crystal; symmetry; functional; result
Rb2ZrF6; P-3m1; r²SCAN; "V_zz(Rb) -1.61 ×10²¹ V/m²; (V_xx − V_yy)/V_zz at the Rb site 0.00; absolute value of eQV_zz/h at the rubidium nucleus 5.21 MHz; highest Rb NQR frequency 2.61 MHz; V_zz(Zr) 4.76 ×10²¹ V/m²; (V_xx − V_yy)/V_zz at the Zr site 0.00"
monoclinic Ba2Rh2Ga3; P21/c; r²SCAN; "V_zz(Ba) -10.1 ×10²¹ V/m²; (V_xx − V_yy)/V_zz at the Ba site 0.49; absolute value of eQV_zz/h at the barium nucleus 57.6 MHz; highest Ba NQR frequency 30.0 MHz; V_zz(Rh) 5.46 ×10²¹ V/m²; (V_xx − V_yy)/V_zz at the Rh site 0.88"
hexagonal Hf3PdAl3Si2; P-62m; r²SCAN; "V_zz(Si) -2.32 ×10²¹ V/m²; (V_xx − V_yy)/V_zz at the Si site 0.00"
orthorhombic CaLaRhGa; Amm2; r²SCAN; "V_zz(Ca) 1.39 ×10²¹ V/m²; (V_xx − V_yy)/V_zz at the Ca site 0.05; absolute value of eQV_zz/h at the calcium nucleus 1.37 MHz; highest Ca NQR frequency 0.293 MHz; V_zz(La) 7.91 ×10²¹ V/m²; (V_xx − V_yy)/V_zz at the La site 0.13"
tetragonal Cu2FeInS4; I-42m; r²SCAN; "V_zz(In) 1.76 ×10²¹ V/m²; (V_xx − V_yy)/V_zz at the In site 0.04; absolute value of eQV_zz/h at the indium nucleus 32.8 MHz; highest In NQR frequency 5.47 MHz; V_zz(S) 5.43 ×10²¹ V/m²; (V_xx − V_yy)/V_zz at the S site 0.18"
slawsonite (SrAl2Si2O8); -; r²SCAN; "V_zz(Sr) 4.50 ×10²¹ V/m²; (V_xx − V_yy)/V_zz at the Sr site 0.73; absolute value of eQV_zz/h at the strontium nucleus 33.2 MHz; highest Sr NQR frequency 5.28 MHz"
orthorhombic Cs8Bi2S; Immm; r2SCAN+rVV10; "V_zz(Bi) -12.0 ×10²¹ V/m²; (V_xx − V_yy)/V_zz at the Bi site 0.92; absolute value of eQV_zz/h at the bismuth nucleus 123 MHz; highest Bi NQR frequency 19.0 MHz; V_zz(S) 3.30 ×10²¹ V/m²; (V_xx − V_yy)/V_zz at the S site 0.21"
Sc2VRu3; Cmmm; r²SCAN; "V_zz(V) 0.44 ×10²¹ V/m²; (V_xx − V_yy)/V_zz at the V site 0.97; absolute value of eQV_zz/h at the vanadium nucleus 0.552 MHz; highest V NQR frequency 0.106 MHz"
rhombohedral LuHCl; R-3m; r2SCAN+rVV10; "V_zz(Lu) 1.18 ×10²¹ V/m²; (V_xx − V_yy)/V_zz at the Lu site 0.00; absolute value of eQV_zz/h at the lutetium nucleus 99.3 MHz; highest Lu NQR frequency 21.3 MHz; V_zz(H) 0.03 ×10²¹ V/m²; V_zz(Cl) 0.18 ×10²¹ V/m²"
Sm3NiAlS7; P63; r²SCAN; "V_zz(Ni) 1.09 ×10²¹ V/m²; (V_xx − V_yy)/V_zz at the Ni site 0.00; absolute value of eQV_zz/h at the nickel nucleus 4.26 MHz; highest Ni NQR frequency 2.13 MHz; V_zz(Al) -0.17 ×10²¹ V/m²; (V_xx − V_yy)/V_zz at the Al site 0.00"
orthorhombic LaNi4Si; Cmmm; r²SCAN; "V_zz(La) -9.10 ×10²¹ V/m²; (V_xx − V_yy)/V_zz at the La site 0.95; absolute value of eQV_zz/h at the lanthanum nucleus 45.3 MHz; highest La NQR frequency 8.78 MHz; V_zz(Si) 1.68 ×10²¹ V/m²; (V_xx − V_yy)/V_zz at the Si site 0.42"
rhombohedral Ba4N2BrCl; R-3m; r2SCAN+rVV10; "V_zz(N) 0.89 ×10²¹ V/m²; (V_xx − V_yy)/V_zz at the N site 0.00; absolute value of eQV_zz/h at the nitrogen nucleus 0.440 MHz; highest N NQR frequency 0.330 MHz; V_zz(Br) 5.10 ×10²¹ V/m²; (V_xx − V_yy)/V_zz at the Br site 0.00"
hexagonal Mn4AuGeC2; P-6m2; r²SCAN; "V_zz(Ge) -15.6 ×10²¹ V/m²; (V_xx − V_yy)/V_zz at the Ge site 0.00; absolute value of eQV_zz/h at the germanium nucleus 73.7 MHz; highest Ge NQR frequency 12.3 MHz; V_zz(C) 0.38 ×10²¹ V/m²; (V_xx − V_yy)/V_zz at the C site 0.00"
monoclinic BaYBO4; P21/m; r²SCAN; "V_zz(Ba) 13.9 ×10²¹ V/m²; (V_xx − V_yy)/V_zz at the Ba site 0.74; absolute value of eQV_zz/h at the barium nucleus 79.3 MHz; highest Ba NQR frequency 43.1 MHz; V_zz(Y) 8.11 ×10²¹ V/m²; (V_xx − V_yy)/V_zz at the Y site 0.72"
trigonal Nb3SeI6Cl; P3m1; r2SCAN+rVV10; "V_zz(Nb) -6.95 ×10²¹ V/m²; (V_xx − V_yy)/V_zz at the Nb site 0.02; absolute value of eQV_zz/h at the niobium nucleus 53.7 MHz; highest Nb NQR frequency 8.96 MHz; V_zz(Se) -3.01 ×10²¹ V/m²; (V_xx − V_yy)/V_zz at the Se site 0.00"
monoclinic NiCrSe4; P2/m; r2SCAN+rVV10; "V_zz(Ni) 1.79 ×10²¹ V/m²; (V_xx − V_yy)/V_zz at the Ni site 0.07; absolute value of eQV_zz/h at the nickel nucleus 7.02 MHz; highest Ni NQR frequency 3.51 MHz; V_zz(Cr) 0.98 ×10²¹ V/m²; (V_xx − V_yy)/V_zz at the Cr site 0.07"
TiTa3Al2C2; P3m1; r²SCAN; "V_zz(Ti) 2.18 ×10²¹ V/m²; (V_xx − V_yy)/V_zz at the Ti site 0.00; absolute value of eQV_zz/h at the titanium nucleus 13.0 MHz; highest Ti NQR frequency 2.78 MHz"
orthorhombic ZrTaP; Pnma; r²SCAN; "V_zz(Zr) 1.31 ×10²¹ V/m²; (V_xx − V_yy)/V_zz at the Zr site 0.96; absolute value of eQV_zz/h at the zirconium nucleus 5.56 MHz; highest Zr NQR frequency 1.48 MHz; V_zz(Ta) -12.3 ×10²¹ V/m²; (V_xx − V_yy)/V_zz at the Ta site 0.15"
monoclinic C10H22N2O4Zn; C2/c; r2SCAN+rVV10; "V_zz(N) -8.36 ×10²¹ V/m²; (V_xx − V_yy)/V_zz at the N site 0.02; absolute value of eQV_zz/h at the nitrogen nucleus 4.13 MHz; highest N NQR frequency 3.12 MHz; V_zz(Zn) -4.25 ×10²¹ V/m²; (V_xx − V_yy)/V_zz at the Zn site 0.75"
hexagonal YNi4Ga; P-6m2; r²SCAN; "V_zz(Y) 4.70 ×10²¹ V/m²; (V_xx − V_yy)/V_zz at the Y site 0.00; V_zz(Ga) -8.46 ×10²¹ V/m²; (V_xx − V_yy)/V_zz at the Ga site 0.00; absolute value of eQV_zz/h at the gallium nucleus 35.0 MHz; highest Ga NQR frequency 17.5 MHz"
tetragonal LaYGa6; P4/mmm; r²SCAN; "V_zz(La) 2.92 ×10²¹ V/m²; (V_xx − V_yy)/V_zz at the La site 0.00; absolute value of eQV_zz/h at the lanthanum nucleus 14.6 MHz; highest La NQR frequency 3.12 MHz; V_zz(Y) -2.01 ×10²¹ V/m²; (V_xx − V_yy)/V_zz at the Y site 0.00"
tetragonal MgPt5Bi; P4/mmm; r²SCAN; "V_zz(Mg) -0.22 ×10²¹ V/m²; (V_xx − V_yy)/V_zz at the Mg site 0.00; absolute value of eQV_zz/h at the magnesium nucleus 1.04 MHz; highest Mg NQR frequency 0.312 MHz; V_zz(Bi) -10.3 ×10²¹ V/m²; (V_xx − V_yy)/V_zz at the Bi site 0.00"
hexagonal Mn4ZnSnC2; P-6m2; r²SCAN; "V_zz(Zn) -5.87 ×10²¹ V/m²; (V_xx − V_yy)/V_zz at the Zn site 0.00; absolute value of eQV_zz/h at the zinc nucleus 17.3 MHz; highest Zn NQR frequency 5.20 MHz; V_zz(Sn) -15.5 ×10²¹ V/m²; (V_xx − V_yy)/V_zz at the Sn site 0.00"
triclinic Dy2Zn(SO4)2(TeO3)2; P-1; r²SCAN; "V_zz(S) 1.74 ×10²¹ V/m²; (V_xx − V_yy)/V_zz at the S site 0.67; absolute value of eQV_zz/h at the sulfur nucleus 2.92 MHz; highest S NQR frequency 1.57 MHz"
rhombohedral C8H12FeK2N12; R-3; r2SCAN+rVV10; "V_zz(K) -0.143 ×10²¹ V/m²; (V_xx − V_yy)/V_zz at the K site 0.00; absolute value of eQV_zz/h at the potassium nucleus 0.208 MHz; highest K NQR frequency 0.104 MHz; V_zz(Fe) -0.23 ×10²¹ V/m²; (V_xx − V_yy)/V_zz at the Fe site 0.00"
orthorhombic Y2Cu3In; Fmmm; r²SCAN; "V_zz(In) 14.3 ×10²¹ V/m²; (V_xx − V_yy)/V_zz at the In site 0.20; absolute value of eQV_zz/h at the indium nucleus 266 MHz; highest In NQR frequency 44.2 MHz"
tetragonal FrKS; P4/nmm; r2SCAN+rVV10; "V_zz(Fr) 6.17 ×10²¹ V/m²; (V_xx − V_yy)/V_zz at the Fr site 0.00; V_zz(K) -0.40 ×10²¹ V/m²; (V_xx − V_yy)/V_zz at the K site 0.00; absolute value of eQV_zz/h at the potassium nucleus 0.589 MHz; highest K NQR frequency 0.295 MHz"
tetragonal C20H36BrCuN4; I-4m2; r2SCAN+rVV10; "V_zz(N) 0.36 ×10²¹ V/m²; (V_xx − V_yy)/V_zz at the N site 0.52; absolute value of eQV_zz/h at the nitrogen nucleus 0.177 MHz; highest N NQR frequency 0.156 MHz; V_zz(Cu) -0.117 ×10²¹ V/m²; (V_xx − V_yy)/V_zz at the Cu site 0.00"
tetragonal FeCo6; I4/mmm; r²SCAN; "V_zz(Fe) 0.54 ×10²¹ V/m²; (V_xx − V_yy)/V_zz at the Fe site 0.00"
tetragonal Sr2PdPt3Bi4; P-4m2; r2SCAN+rVV10; "V_zz(Sr) 0.62 ×10²¹ V/m²; (V_xx − V_yy)/V_zz at the Sr site 0.88; absolute value of eQV_zz/h at the strontium nucleus 4.57 MHz; highest Sr NQR frequency 0.712 MHz; V_zz(Pd) 0.28 ×10²¹ V/m²; (V_xx − V_yy)/V_zz at the Pd site 0.00"
Na2In2GeS6; Cc; r2SCAN+rVV10; "V_zz(Ge) 1.61 ×10²¹ V/m²; (V_xx − V_yy)/V_zz at the Ge site 0.64; absolute value of eQV_zz/h at the germanium nucleus 7.62 MHz; highest Ge NQR frequency 1.23 MHz"
tetragonal MgIn2Al; I-4m2; r²SCAN; "V_zz(Mg) -0.13 ×10²¹ V/m²; (V_xx − V_yy)/V_zz at the Mg site 0.00; absolute value of eQV_zz/h at the magnesium nucleus 0.631 MHz; highest Mg NQR frequency 0.189 MHz; V_zz(Al) -0.09 ×10²¹ V/m²; (V_xx − V_yy)/V_zz at the Al site 0.00"